First-principles data

Crystal  Space group  Case  Functional  Surface energy [J/m2]
rhombohedral HfNbCN  R3m, No. 160  (11-20) surface, 8.0 Å film  GGA-PBE  2.88